Simulation summary

Ag3TaPo4 in P-43m, cubic was studied in r2SCAN+rVV10, where its V/N equals 33.7 Å^3/atom. The (10-12) face of CsXe34I in P-6m2, hexagonal was studied in r2SCAN+rVV10, where its γ_surf equals 0.09 J/m². Within r2SCAN meta-GGA, Y2Mg7 in R3m is found to have a formation energy of 0.00 eV atom⁻¹. Ti15PbO32 in P-4m2, tetragonal was studied in r2SCAN meta-GGA, where its density equals 4.25 g cm⁻³, its ΔE vs. competing phases equals 20 meV atom⁻¹ and its cohesive energy Ec equals 6.58 eV atom⁻¹.